Calculated properties

Crystal  Method  Remark  Work of interfacial separation [J/m^2]
fcc Pt(110)/tetragonal Si<sub>3</sub>Ge(112) [diamond structure (110)] junction  r2SCAN+rVV10  this method failed a lab check: work of separation  4.82
Fm-3m Ag(100) on P4/nmm AgLaOS(102)  r2SCAN+rVV10  this method failed a lab check: work of separation  1.20